Computed values

monoclinic hafnium oxide, Hf-site Ni (NiHf), charge -1, spin 1/2, about C1 symmetry, nucleus: Ni with 6 O at 1.86 to 2.22 Å, part of the defect and with the most spin by HSE06 (remark: transition-metal guests' couplings missed their lab check; the ground state is unsure; the orbital term is left out, and may be large) → ⁶¹Ni anisotropic hyperfine coupling (A∥ − A_iso)/2 -65.2 MHz